compound, case, method, remark, result
"Ru(0001), with a quarter layer of O in hcp hollows (2×2)", "surface Ru atom (bonded to O and 9 Ru, and to O of the adsorbate; 1.1 Å below the adsorbate-free surface's top heavy atom; one of 2 alike) beside reacted N2O (split into N2 (on Ru) and O (on Ru)), coverage 0.99 per nm²", r²SCAN ΔSCF on r²SCAN+rVV10 geometries, other products may be lower, "core-level Ru 3d5/2 binding energy (from the Fermi level, calibrated to one measured line) 280.29 eV; core-level Ru 3d5/2 binding-energy shift (relative to the substrate's own line) 0.29 eV; initial-state part of the Ru 3d5/2 shift (relative to the substrate's own line) 0.38 eV; final-state (screening) part of the Ru 3d5/2 shift (relative to the substrate's own line) -0.09 eV"
bare RuAl(110), "surface Ru atom (bonded to H, 6 Al and 4 Ru, and to C of the adsorbate; 0.1 Å above the adsorbate-free surface's top heavy atom) beside intact adsorbed C2H4, coverage 1.00 per nm²", PBEsol ΔSCF on r²SCAN+rVV10 geometries, "its lab check passed, but had no case like this; its calibration, in a metal, may not carry over", "core-level Ru 3d5/2 binding energy (from the Fermi level, calibrated to one measured line) 278.72 eV"